Simulation summary

When the reaction CH3* + H* → CH4(g) (recombinative desorption) at two neighbouring top atoms (Sc-CH3 and Ga-H) on otherwise H-covered GaN(0001) (H on three top atoms in four, 1.05 nm² cell) is calculated with transition-state theory on r²SCAN+rVV10 (remark: this method missed its lab check on barriers), the log10 of the rate constant of crossing the barrier in s⁻¹ (700 °C) is 5.9, the log10 of the rate constant of crossing the barrier in s⁻¹ (900 °C) is 7.1 and the log10 of the rate constant of crossing the barrier in s⁻¹ (1100 °C) is 7.9.
When the reaction O-H* + HfCl4 → O-HfCl3* + HCl (first ligand exchange) on GaAs(110) with OH on every surface Ga and H on every surface As, one per atom (1.35 nm² cell) is calculated with transition-state theory on r²SCAN+rVV10 (remark: this method missed its lab check on barriers; the products lie above the transition state), the log10 of the rate constant of crossing the barrier in s⁻¹ (from the adsorbed state, 100 °C) is 6.6, the log10 of the rate constant of crossing the barrier in s⁻¹ (from the adsorbed state, 200 °C) is 8.0, the log10 of the rate constant of crossing the barrier in s⁻¹ (from the adsorbed state, 300 °C) is 8.8 and the log10 of the rate constant of crossing the barrier in s⁻¹ (from the adsorbed state, 400 °C) is 9.4.
We ran transition-state theory on RPBE//r²SCAN+rVV10 on the etch step *MoCl3 + *Cl → MoCl4(g) (the Mo is an adatom, and takes Cl from the terrace) on Mo(110) with a terrace Cl coverage of 3.6 nm⁻² (1.12 nm² cell) (remark: not checked against measurements; the products lie above the transition state) and found that its log10 of the rate constant of crossing the barrier in s⁻¹ (25 °C) is 6.5, its log10 of the rate constant of crossing the barrier in s⁻¹ (250 °C) is 9.4 and its log10 of the rate constant of crossing the barrier in s⁻¹ (600 °C) is 11.0.
We ran transition-state theory on rev-vdW-DF2//r²SCAN+rVV10 on the reaction Sn (second layer) + Si (top layer) → Sn (top layer) + Si (second layer) (direct exchange between the top two layers; the two bonded atoms swap places directly, with no adatom or vacancy to help) on adsorbate-free Si(001)-(2×1) strained biaxially by −1.5% in the surface plane (2.29 nm² cell) (remark: not checked against measurements; a bare dimer is flat rather than buckled in some state; a spin crossing wasn't calculated; a structure isn't fully relaxed; its electronic state is in doubt) and found that its log10 of the rate constant of crossing the barrier in s⁻¹ (400 °C) is 8.5, its log10 of the rate constant of crossing the barrier in s⁻¹ (600 °C) is 9.6, its log10 of the rate constant of crossing the barrier in s⁻¹ (800 °C) is 10.3 and its log10 of the rate constant of crossing the barrier in s⁻¹ (1000 °C) is 10.8.
When the etch step (*O)2TiF2 + HF(g) + H2O(g) → (*O)TiF3 + *OH + H2O(g) (HF breaking the Ti-O back bond, with H2O as the proton's relay; once the site has reacted with 1 HF; Ti in place of the reacting Si atom; the site also has a dative bond to *OH) on α-cristobalite SiO2(101) with 4.9 single silanols per nm² (1.63 nm² cell) is calculated with transition-state theory on HSE06-D3(BJ)//r²SCAN+rVV10 with a ωB97M-V cluster correction (remark: r2SCAN+rVV10 missed its lab check on barriers; the products lie above the transition state), the log10 of the rate constant of crossing the barrier in s⁻¹ (from the adsorbed state, 25 °C) is 2.8, the log10 of the rate constant of crossing the barrier in s⁻¹ (from the adsorbed state, 250 °C) is 7.6 and the log10 of the rate constant of crossing the barrier in s⁻¹ (from the adsorbed state, 600 °C) is 10.2.
When the reaction SiH3* → SiH2* + H* (decomposition of an adsorbed fragment; the group's H moves to a surface Si atom that is three or more bonds from its site, and its Si atom bonds to a surface Ge atom that is two bonds from its site) at the two atoms of one dimer (Si-SiH3 and Si-H) on otherwise clean pseudomorphic Si<sub>0.5</sub>Ge<sub>0.5</sub>(001)-2×1 on Si (−2.0% in-plane strain) (2.36 nm² cell) is calculated with transition-state theory on HSE06-D3(BJ)//r²SCAN+rVV10 (remark: r2SCAN+rVV10 missed its lab check on barriers; a spin crossing wasn't calculated; a state with two lone dangling bonds may have a lower, spin-polarized form; a structure isn't fully relaxed; one random arrangement of the alloy; the reference surface relaxed to a lower form), the log10 of the rate constant of crossing the barrier in s⁻¹ (400 °C) is 4.7, the log10 of the rate constant of crossing the barrier in s⁻¹ (600 °C) is 6.5, the log10 of the rate constant of crossing the barrier in s⁻¹ (800 °C) is 7.7 and the log10 of the rate constant of crossing the barrier in s⁻¹ (1000 °C) is 8.4.
When the reaction GeH3SiH3(g) → GeH3* + SiH3* (dissociative adsorption; the two halves go to opposite ends of two neighbouring dimers) at whichever two nearby dimer atoms give the lowest path (bare Si and bare Si) on 2×1 reconstruction of the clean Si(001) surface (2.36 nm² cell) is calculated with transition-state theory on HSE06-D3(BJ)//r²SCAN+rVV10 (remark: r2SCAN+rVV10 missed its lab check on barriers; other bonds change too), the log10 of the rate constant of crossing the barrier in s⁻¹ (from the adsorbed state, 800 °C) is 10.2 and the log10 of the rate constant of crossing the barrier in s⁻¹ (from the adsorbed state, 1000 °C) is 10.6.
When the reaction SiH3* → SiH2* + H* (decomposition of an adsorbed fragment; the group's H moves to a surface Si atom that is two bonds from its site) at two neighbouring atoms of a step's edge (Si-SiH3 and bare Si) on otherwise H-covered 4H-SiC(000-1) with bilayer steps (2.62 nm² cell) is calculated with transition-state theory on ωB97M-V//r²SCAN+rVV10 with a CCSD(T) cluster correction (remark: r2SCAN+rVV10 missed its lab check on barriers), the log10 of the rate constant of crossing the barrier in s⁻¹ (1100 °C) is 10.5, the log10 of the rate constant of crossing the barrier in s⁻¹ (1350 °C) is 10.9 and the log10 of the rate constant of crossing the barrier in s⁻¹ (1600 °C) is 11.2.
When the reaction O-H* + HfI4 → O-HfI3* + HI (first ligand exchange) on hydroxylated monoclinic HfO<sub>2</sub>(-111) surface with terminal and bridging OH densities of 2.3 and 2.3 nm⁻², respectively (1.31 nm² cell) is calculated with transition-state theory on HSE06-D3(BJ)//r²SCAN+rVV10 (remark: r2SCAN+rVV10 missed its lab check on barriers; a higher saddle may lie on the way; a lower path may exist; other bonds change too; the products lie above the transition state), the log10 of the rate constant of crossing the barrier in s⁻¹ (from the adsorbed state, 100 °C) is -2.9, the log10 of the rate constant of crossing the barrier in s⁻¹ (from the adsorbed state, 200 °C) is 0.5, the log10 of the rate constant of crossing the barrier in s⁻¹ (from the adsorbed state, 300 °C) is 2.7 and the log10 of the rate constant of crossing the barrier in s⁻¹ (from the adsorbed state, 400 °C) is 4.2.
When the ligand transfer F* + Al(CH3)3 → CH3* + AlF(CH3)2, which hands CH3 to a top Al atom (originally bonded to 2 O and 2 F) on fluorinated α-Al2O3(0001), with 10.2 F per nm² (1.37 nm² cell) is calculated with transition-state theory on RPBE//r²SCAN+rVV10 (remark: r2SCAN+rVV10 missed its lab check on barriers; a higher saddle may lie on the way; the products lie above the transition state; the saddle may be that of another motion; the starting site has a lower form), the log10 of the rate constant of crossing the barrier in s⁻¹ (from the adsorbed state, 150 °C) is 11.6, the log10 of the rate constant of crossing the barrier in s⁻¹ (from the adsorbed state, 250 °C) is 11.8 and the log10 of the rate constant of crossing the barrier in s⁻¹ (from the adsorbed state, 350 °C) is 12.0.
We ran transition-state theory on RPBE//r²SCAN+rVV10 on the reaction As (adatom) + Si (top layer) → As (top layer) + Si (adatom) (an adatom's exchange into the top layer) on adsorbate-free Si(001)-(2×1) strained biaxially by +1.5% in the surface plane (2.44 nm² cell) (remark: not checked against measurements; a bare dimer is flat rather than buckled in some state; a structure isn't fully relaxed; on this stretched face a flat dimer may be lower; the path was followed in a higher electronic state) and found that its log10 of the rate constant of crossing the barrier in s⁻¹ (400 °C) is 3.3, its log10 of the rate constant of crossing the barrier in s⁻¹ (600 °C) is 5.5, its log10 of the rate constant of crossing the barrier in s⁻¹ (800 °C) is 6.9 and its log10 of the rate constant of crossing the barrier in s⁻¹ (1000 °C) is 7.9.
We ran transition-state theory on r²SCAN+rVV10 on the reaction BH3(g) → BH2* + H* (dissociative adsorption) at the two atoms of one dimer (bare Ge and bare Ge) on adsorbate-free Ge(001)-(2×1) strained biaxially by −1.5% in the surface plane (2.48 nm² cell) (remark: this method missed its lab check on barriers) and found that its log10 of the rate constant of crossing the barrier in s⁻¹ (from the adsorbed state, 300 °C) is 12.1 and its log10 of the rate constant of crossing the barrier in s⁻¹ (from the adsorbed state, 400 °C) is 12.2.
When the reaction PH3(g) → PH2* + H* (dissociative adsorption) at the two atoms of one dimer (bare Ge and bare Ge) on clean 2×1 surface of pseudomorphic Si<sub>0.75</sub>Ge<sub>0.25</sub>(001) with the Si in-plane lattice parameter (in-plane strain −1.0%) (2.36 nm² cell) is calculated with transition-state theory on r²SCAN+rVV10 (remark: this method missed its lab check on barriers; one random arrangement of the alloy; the adsorbed state is at another site), the log10 of the rate constant of crossing the barrier in s⁻¹ (from the adsorbed state, 400 °C) is 4.8, the log10 of the rate constant of crossing the barrier in s⁻¹ (from the adsorbed state, 600 °C) is 6.6, the log10 of the rate constant of crossing the barrier in s⁻¹ (from the adsorbed state, 800 °C) is 7.7 and the log10 of the rate constant of crossing the barrier in s⁻¹ (from the adsorbed state, 1000 °C) is 8.5.
When the etch step *TiF + *O + HF(g) + HF(g) → *TiF-F + *O-H + HF(g) (HF splitting its H-F bond over TiF and O, with a second HF as the proton's relay) on fluorinated (110) surface of rutile TiO<sub>2</sub> carrying 5.2 F/nm² in terminal positions and 5.2 F/nm² in bridging positions (1.15 nm² cell) is calculated with transition-state theory on rev-vdW-DF2//r²SCAN+rVV10 (remark: not checked against measurements; sensitive to the slab's thickness; the products lie above the transition state; the surface is metastable, as it has a lower form), the log10 of the rate constant of crossing the barrier in s⁻¹ (from the adsorbed state, 25 °C) is -8.1, the log10 of the rate constant of crossing the barrier in s⁻¹ (from the adsorbed state, 250 °C) is -0.1 and the log10 of the rate constant of crossing the barrier in s⁻¹ (from the adsorbed state, 600 °C) is 4.0.
We ran transition-state theory on RPBE//r²SCAN+rVV10 on the reaction B (adatom) + Si (top layer) → B (top layer) + Si (adatom) (an adatom's exchange into the top layer) on clean Si0.5Ge0.5(001)-2×1, strained to the lattice of Si (−2.0%) (2.36 nm² cell) (remark: not checked against measurements; one random arrangement of the alloy) and found that its log10 of the rate constant of crossing the barrier in s⁻¹ (400 °C) is 8.3, its log10 of the rate constant of crossing the barrier in s⁻¹ (600 °C) is 9.5, its log10 of the rate constant of crossing the barrier in s⁻¹ (800 °C) is 10.2 and its log10 of the rate constant of crossing the barrier in s⁻¹ (1000 °C) is 10.7.
We ran transition-state theory on RPBE//r²SCAN+rVV10 on the reaction O-H* + O-Sn(NMe2)3* → (O)2Sn(NMe2)2* + HNMe2 (later ligand exchange; following O-H* + Sn(NMe2)4 → O-Sn(NMe2)3* + HNMe2; the grafted Sn is bonded to one O and one OH of the surface) on hydroxyl-terminated β-Ga<sub>2</sub>O<sub>3</sub>(010), 5.8 terminal OH and 5.8 bridging OH per nm² (1.37 nm² cell) (remark: r2SCAN+rVV10 missed its lab check on barriers; a higher saddle may lie on the way; the products lie above the transition state) and found that its log10 of the rate constant of crossing the barrier in s⁻¹ (from the start of the path, 100 °C) is 10.4, its log10 of the rate constant of crossing the barrier in s⁻¹ (from the start of the path, 200 °C) is 10.8, its log10 of the rate constant of crossing the barrier in s⁻¹ (from the start of the path, 300 °C) is 11.1 and its log10 of the rate constant of crossing the barrier in s⁻¹ (from the start of the path, 400 °C) is 11.3.
When the reaction O-H* + O-Hf(NEtMe)3* → (O)2Hf(NEtMe)2* + HNEtMe (later ligand exchange; following O-H* + Hf(NEtMe)4 → O-Hf(NEtMe)3* + HNEtMe; the grafted Hf is bonded to two O of the surface) on m-ZrO<sub>2</sub>(-111) surface hydroxylated with 4.5 bridge-bonded OH per nm² (1.33 nm² cell) is calculated with transition-state theory on RPBE//r²SCAN+rVV10 (remark: r2SCAN+rVV10 missed its lab check on barriers; the products lie above the transition state), the log10 of the rate constant of crossing the barrier in s⁻¹ (100 °C) is 5.5, the log10 of the rate constant of crossing the barrier in s⁻¹ (200 °C) is 7.2, the log10 of the rate constant of crossing the barrier in s⁻¹ (300 °C) is 8.2 and the log10 of the rate constant of crossing the barrier in s⁻¹ (400 °C) is 9.0.
We ran transition-state theory on ωB97M-V//r²SCAN+rVV10 on the reaction N-Ti(NMe2)3* + NH3 → N-Ti(NH2)(NMe2)2* + HNMe2 (co-reactant's ligand exchange; following N-H* + Ti(NMe2)4 → N-Ti(NMe2)3* + HNMe2; the grafted Ti is bonded to one NH of the surface) on beta-Si<sub>3</sub>N<sub>4</sub> (0001) surface, 6.0 NH<sub>2</sub>/nm² + 6.0 NH/nm² (1.50 nm² cell) (remark: r2SCAN+rVV10 missed its lab check on barriers) and found that its log10 of the rate constant of crossing the barrier in s⁻¹ (from the adsorbed state, 300 °C) is 6.3 and its log10 of the rate constant of crossing the barrier in s⁻¹ (from the adsorbed state, 400 °C) is 7.3.
When the reaction O-H* + O-Zr(C5H5)(NMe2)2* → (O)2Zr(C5H5)(NMe2)* + HNMe2 (later ligand exchange; following O-H* + ZrCp(NMe2)3 → O-Zr(C5H5)(NMe2)2* + HNMe2; the grafted Zr is bonded to two O of the surface) on amorphous InGaZnO4 with 6.9 OH per nm² (1.16 nm² cell) is calculated with transition-state theory on RPBE//r²SCAN+rVV10 (remark: r2SCAN+rVV10 missed its lab check on barriers; a higher saddle may lie on the way; may be largely strain; one patch of a glass that a learned potential made; the products lie above the transition state), the log10 of the rate constant of crossing the barrier in s⁻¹ (100 °C) is -4.0, the log10 of the rate constant of crossing the barrier in s⁻¹ (200 °C) is -0.5, the log10 of the rate constant of crossing the barrier in s⁻¹ (300 °C) is 1.8 and the log10 of the rate constant of crossing the barrier in s⁻¹ (400 °C) is 3.4.
When the etch step *Rh + *Cl → RhCl(g) (the Rh is an adatom, and takes Cl from the terrace) on Rh(111) with a terrace Cl coverage of 1.0 nm⁻² (0.99 nm² cell) is calculated with transition-state theory on r²SCAN+rVV10 (remark: not checked against measurements; its electronic state is in doubt; r2SCAN+rVV10's magnetism here may be an artefact; the products lie above the transition state), the log10 of the rate constant of crossing the barrier in s⁻¹ (25 °C) is 8.5, the log10 of the rate constant of crossing the barrier in s⁻¹ (250 °C) is 10.5 and the log10 of the rate constant of crossing the barrier in s⁻¹ (600 °C) is 11.5.